Calculations on gaseous Br2 with PBE0-D3(BJ) yield a Br-Br distance of 2.28 Å.